{"compound": "thermal ALD of Rh on Rh(111) from Rh(CH2CHCH2)3, then H2O", "system": "doses: 10 Pa for 2 s then 100 Pa for 10 s, with 5 s purges", "method": "a mean-field microkinetic model on r2SCAN+rVV10//rev-vdW-DF2 (worse than guessing on published processes)", "remark": "this model missed its lab check; the model has no sink for the precursor's carbon, so any that stays limits growth; the slab's lower magnetic state isn't used; self-limited growth, with solid C favoured", "net areal density of Rh atoms added per cycle at 300 °C [atoms/nm²]": 1.1}